Formula, Symmetry, Theory, ΔEf [eV per atom]
SrNiIn3, Pnma, DFT-r2SCAN, -0.40